Q: What does DFT (r2SCAN) give for monoclinic AgBiO2 (C2/c, No. 15) (NM calculation)?
A: The density is 7.58 g cm⁻³ and the atomization energy per atom is 3.51 eV/atom.

Q: What does DFT (r2SCAN) give for tetragonal AgBaSeF (P4/nmm, No. 129)?
A: The density is 6.33 g cm⁻³, the decomposition energy ΔE_d (compound minus competing phases) is -55 meV atom⁻¹ and the atomization energy per atom is 4.36 eV/atom.

Task: estimate the r2SCAN+U result for triclinic LiNi3F12 (P1, No. 1).
Answer: density 4.08 g cm⁻³

Q: What does DFT (r2SCAN) give for rhombohedral NaCu3Te2 (R-3m, No. 166)?
A: The density is 6.29 g cm⁻³, the decomposition energy ΔE_d (compound minus competing phases) is 55 meV atom⁻¹ and the atomization energy per atom is 3.17 eV/atom.

Q: What does DFT (r2SCAN) give for ScCoH6 (Fm-3m)?
A: The density is 2.31 g cm⁻³ and the atomization energy per atom is 2.90 eV/atom.

Q: What does r2SCAN+rVV10 give for trigonal Gd2PBr2 (P-3m1, No. 164)?
A: The density is 6.06 g cm⁻³, the atomization energy per atom is 5.01 eV/atom and the total density of states (TDOS) at E_F is 0.31 per eV per atom.

Q: What does r2SCAN+rVV10 give for cubic ordered Mg0.75Cd0.25Se (P-43m, No. 215)?
A: The density is 3.91 g cm⁻³, the decomposition energy ΔE_d (compound minus competing phases) is 19 meV atom⁻¹ and the atomization energy per atom is 3.47 eV/atom.

Q: What does r2SCAN+rVV10 give for tetragonal RbFe2Cl2F5 (I4/mmm, No. 139)?
A: The density is 3.51 g cm⁻³, the decomposition energy ΔE_d (compound minus competing phases) is 67 meV atom⁻¹ and the atomization energy per atom is 4.10 eV/atom.

Q: What does r2SCAN+U give for monoclinic CsFeF3 (C2/c, No. 15)?
A: The density is 4.43 g cm⁻³ and the decomposition energy ΔE_d (compound minus competing phases) is 39 meV atom⁻¹.

Task: estimate the DFT (r2SCAN) result for orthorhombic Li2CdSnS4 (Pmn2_1, No. 31).
Answer: density 3.39 g cm⁻³, decomposition energy ΔE_d (compound minus competing phases) -11 meV atom⁻¹ and atomization energy per atom 3.43 eV/atom

Q: What does DFT (PBE) give for orthorhombic LaF3 (Pnma, No. 62)?
A: The density is 5.53 g cm⁻³ and the atomization energy per atom is 6.07 eV/atom.
As measured, LaF3 (P-3c1) has a density of 6 g/cm³ and a cohesive energy of 6.13 eV per atom (heats of formation).

Q: What does DFT (r2SCAN) give for trigonal Hf2Ni2Sn (P-3m1, No. 164)?
A: The density is 10.85 g cm⁻³, the decomposition energy ΔE_d (compound minus competing phases) is 209 meV atom⁻¹, the atomization energy per atom is 5.46 eV/atom and the total density of states (TDOS) at E_F is 0.16 per eV per atom.

Q: What does r2SCAN+rVV10 give for rhombohedral RbLu2ScO5 (R3m, No. 160)?
A: The density is 7.43 g cm⁻³, the decomposition energy ΔE_d (compound minus competing phases) is 83 meV atom⁻¹ and the atomization energy per atom is 6.60 eV/atom.

Task: estimate the r2SCAN+rVV10 result for rock-salt AgBr (Fm-3m, No. 225).
Answer: density 6.61 g cm⁻³, decomposition energy ΔE_d (compound minus competing phases) -53 meV atom⁻¹ and atomization energy per atom 2.76 eV/atom
As measured, it has a density of 6.47 g/cm³ (single crystal, 293 K) and a cohesive energy of 118.7 kcal/mol (NaCl type).

Q: What does DFT (PBE) give for orthorhombic Sr2CdAs2 (Cmc2_1, No. 36)?
A: The density is 4.93 g cm⁻³, the decomposition energy ΔE_d (compound minus competing phases) is -72 meV atom⁻¹ and the atomization energy per atom is 2.95 eV/atom.

Task: estimate the DFT (r2SCAN) result for monoclinic CdSeO4·H2O (P2_1/c, No. 14).
Answer: density 4.35 g cm⁻³, decomposition energy ΔE_d (compound minus competing phases) -16 meV atom⁻¹ and atomization energy per atom 3.52 eV/atom

Task: estimate the DFT (r2SCAN) result for orthorhombic Ba4O3I2 (Ibam, No. 72).
Answer: density 5.21 g cm⁻³ and atomization energy per atom 4.69 eV/atom

Task: estimate the r2SCAN+rVV10 result for monoclinic Tl2PbCdSe4 (C2, No. 5).
Answer: density 8.01 g cm⁻³, decomposition energy ΔE_d (compound minus competing phases) 57 meV atom⁻¹ and atomization energy per atom 2.97 eV/atom

Task: estimate the DFT (r2SCAN) result for monoclinic ScOsO4 (P2/c, No. 13).
Answer: density 7.28 g cm⁻³ and atomization energy per atom 6.15 eV/atom

Task: estimate the r2SCAN+rVV10 result for 4H-PbI2 (P63mc).
Answer: density 6.01 g cm⁻³, decomposition energy ΔE_d (compound minus competing phases) -732 meV atom⁻¹ and atomization energy per atom 2.74 eV/atom
Experiment gives PbI2 (2H, P-3m1) a density of 6.16 g/cm³. Experiment gives PbI2 (P-3m1) a cohesive energy of 140.5 kcal/mol (298 K).

Q: What does DFT (r2SCAN) give for hexagonal MnNb3S6 (P6_322, No. 182)?
A: The density is 4.73 g cm⁻³, the decomposition energy ΔE_d (compound minus competing phases) is -30 meV atom⁻¹, the atomization energy per atom is 5.35 eV/atom and the total density of states (TDOS) at E_F is 0.33 per eV per atom.
As measured, it has a density of 4.78 g/cm³ (X-ray).

Q: What does DFT (PBE) give for HfZrCo6B4 (P6/mmm)?
A: The density is 8.95 g cm⁻³, the decomposition energy ΔE_d (compound minus competing phases) is 14 meV atom⁻¹, the atomization energy per atom is 6.22 eV/atom and the total density of states (TDOS) at E_F is 0.52 per eV per atom.

Task: estimate the r2SCAN+U result for Na3Cr2Ti3O10 (P2/m).
Answer: density 3.92 g cm⁻³ and decomposition energy ΔE_d (compound minus competing phases) 64 meV atom⁻¹

Q: What does DFT (r2SCAN) give for monoclinic UO3 (P2/m, No. 10)?
A: The density is 6.40 g cm⁻³, the decomposition energy ΔE_d (compound minus competing phases) is 24 meV atom⁻¹ and the atomization energy per atom is 6.71 eV/atom.
As measured, UO3 (phase not stated) has a density of 7.29 g/cm³ (288 to 298 K).